Calculated properties

- BaCr5S8 in C2/m: r²SCAN nearest neighbours (Cr–S) 2.37 Å, nearest neighbours (Ba–S) 3.23 Å